{"formula": "Pd2Si", "sg": "P-62m", "case": "Ir migration by the vacancy mechanism, on Pd's site, paired with a vacancy of Pd", "xc": "RPBE on r²SCAN geometries", "remark": "the same calculation in r2SCAN missed its lab check", "activation energy of diffusion at a fixed vacancy concentration [eV]": 1.23}